Calculated properties

## Li$_{2}$CsSb (Pmmn), (100) surface, thickness t = 4.8 Å
HSE06 results
calculated min. direct gap: 1.730 eV